Calculated properties

The (Be_Al–Mg_Al) defect complex in wurtzite aluminum nitride (charge -1, spin 1/2, about Cs symmetry, nucleus: Al with 4 N at 1.87 to 1.92 Å, 2.79 Å from the atom with the most spin) was studied in DD-PBE0 on HSE06 geometries (remark: the isotropic part lacks core polarization), where its ²⁷Al isotropic hyperfine coupling constant equals 3.00 MHz and its b(²⁷Al) = (A_∥ − A_iso)/2 equals 0.36 MHz.
The (Hf_Al–O_i) defect complex in sapphire (alumina) (charge 0, spin 1/2, about C1 symmetry, nucleus: Al with 7 O at 1.88 to 2.12 Å, 1.98 Å from the atom with the most spin) was studied in HSE06 (remark: this charge is never the stable one; the isotropic part lacks core polarization), where its ²⁷Al isotropic hyperfine coupling constant equals -26.5 MHz and its b(²⁷Al) = (A_∥ − A_iso)/2 equals -0.82 MHz.